Calculated properties

We ran r²SCAN on Cu2ZnSiSe4 (space group Pmn21) and found that its percent change in lattice parameter a per 1% change in volume is 0.36, its Δb/b (%) per 1% ΔV/V is 0.35 and its linear strain along c (%) per 1% increase in volume is 0.29.